formula	space group	system	theory	remark	result
As3GaIn4Sb2	Cm, monoclinic	neutral antimony vacancy (VSb) (next to 1 Ga and 3 In), 30-atom cell, from the pure elements	mBEEF	doubtful: it includes the strain energy of another functional's geometry	formation energy 1.99 eV
hcp Ca	P63/mmc	(0001) surface, 9.6 Å film	GGA-PBEsol	-	surface energy 0.52 J/m2